Calculated properties

formula; case; method; remark; result
Ge(100)-(2×1) surface with every surface dimer terminated by one Br per atom; "etch step (*Ge)2GeBr2 + F(g) → (*Ge)GeBr2F + *Ge• (F• breaking the Ge-Ge back bond; once the site has reacted with 1 Br2), lateral cell area of 1.28 nm²"; HSE06-D3(BJ)//r²SCAN+rVV10; "not checked against measurements; includes the strain of a crowded layer; its electronic state is in doubt; one ligand starts as a bridge to another atom; other bonds change too"; energy of the product relative to the separated reactants -3.81 eV
Cu(CH3N(CH2)CH2CH(CH3)O)* ⟶ Cu* + CH3N(CH2)CH2CH(CH3)O* over the mixed Al/Cu termination of θ-phase CuAl2(101); -; optB88-vdW//rev-vdW-DF2; "this method puts whole depositions too far uphill; the surface itself rearranges"; ΔE_rxn (species adsorbed separately) 0.07 eV
HCOOH* dissociation to CHOH* + O* on I/Mo(321) with 5.4 I atoms/nm²; simulation cell of 1.11 nm² in the surface plane; r²SCAN+rVV10//rev-vdW-DF2; "not checked against measurements; the layer rearranges into a higher form than its reference, and a lower one may exist"; ΔE_rxn (species adsorbed separately) -1.01 eV
the reaction PF* → F* + P* on Co/Si-terminated CoSi2(110); -; r²SCAN+rVV10//rev-vdW-DF2; not checked against measurements; ΔE_rxn (species adsorbed separately) -1.45 eV
hydrogen-terminated silicon (110) with one Si-H bond per top-layer atom; "etch step (*Si)(*SiH)SiBr2 → the surface without it + SiBr2(g) (SiBr2 leaving; once the site has reacted with 1 HBr), periodic slab with a lateral area of 1.25 nm²"; HSE06-D3(BJ)//r²SCAN+rVV10 with a ωB97M-V cluster correction; not checked against measurements; ΔE_r with products still adsorbed 0.76 eV
CC(O)CHC(O)O* → OC(O)CHCO* + C* on Rh(100); -; rev-vdW-DF2; not checked against measurements; ΔE_rxn (species adsorbed separately) -1.00 eV
bare AlN (11-20) surface; "reaction Zn(C2H5)2(g) → ZnC2H5* + C2H5* (dissociative adsorption; ZnC2H5 goes to the N atom and C2H5 to the Al atom) at two bonded surface atoms (bare Al and bare N), periodic cell with a 1.07 nm² cross section"; HSE06-D3(BJ)//r²SCAN+rVV10; "not checked against measurements; the path is probably at a poor site"; E(product) − E(separated reactants) -1.96 eV
the reaction CH2CH* → C2H2* + H* on Si-terminated HfSi(210) (axes b < c < a); -; r²SCAN+rVV10//rev-vdW-DF2; not checked against measurements; ΔE_rxn (species adsorbed separately) 0.26 eV
MoF* → Mo* + F* on Si-terminated Mo3Si(110) with 14.8 Si/nm² preadsorbed; simulation cell of 1.35 nm² in the surface plane; RPBE//rev-vdW-DF2; "this method puts whole depositions too far uphill; the surface itself rearranges; the layer rearranges into a higher form than its reference, and a lower one may exist; an adsorbed state may be short-lived; the layer has a lower arrangement that the search missed"; ΔE_rxn (species adsorbed separately) 0.16 eV
the reaction cyclo[C(O)CCH2CHCCCH2CH2]* → cyclo[C(O)CCHCHCCCH2CH2]* + H* on Ir(100); -; optB88-vdW//rev-vdW-DF2; not checked against measurements; ΔE_rxn (species adsorbed separately) -0.04 eV
pristine InP(110) surface; "etch step *PH2 + *PH → *P + PH3(g) (PH3 forming from PH2 and a neighbouring PH; once the site has reacted with 3 HF), lateral cell area of 1.47 nm²"; HSE06-D3(BJ)//r²SCAN+rVV10; "not checked against measurements; the initial surface may have a lower form; the reference surface relaxed to a lower form"; "ΔE to the separated products 2.20 eV; ΔE_rxn before desorption of the products 0.84 eV"
4H-SiC(000-1) with an adlayer of H; reaction Cl(g) + H* → HCl(g) (abstraction by a radical) at a surface C atom, periodic cell with a 0.98 nm² cross section; HSE06-D3(BJ)//r²SCAN+rVV10; not checked against measurements; ΔE_rxn (separated reactants → separated products) -0.10 eV